MgZn4HgSe4Te2 (Cm) / sX-LDA (remark: doubtful: it includes the strain energy of another functional's geometry) / excess enthalpy over a mechanical mixture of P31m MgZn5Se4Te2 and P31m MgHg5Se4Te2 5.584 meV atom⁻¹